## Ga6PAs5 in P3m1
PBE0@PBE results
calculated smallest direct gap: 2.019 eV